At the HISS level, Au on Hf's site in HfZrO4 [Pc] (net spin 1 μB at charge -2 and 0 μB at charge -3) (remark: it has rearranged away from the named sites; one vibration describes it poorly; the host also self-traps holes; such barriers missed their lab check, and real ones can be far lower) shows a hole capture barrier E_b (classical, CCD, initial charge state q = -3) of 2.39 eV and a hole capture barrier from Marcus theory (initial charge state -3) of 0.79 eV.
At the HSE06 level, Fe_Ti in rutile (TiO2) (total magnetization (μB): 5 for q = -1, 4 for q = -2) (remark: the carrier changes its orbital on the way; depends on the cell's size; the host also self-traps holes; such barriers missed their lab check, and real ones can be far lower) shows a hole capture barrier E_b (classical, CCD, initial charge state q = -2) of 0.99 eV and a hole capture barrier from Marcus theory (initial charge state -2) of 0.90 eV.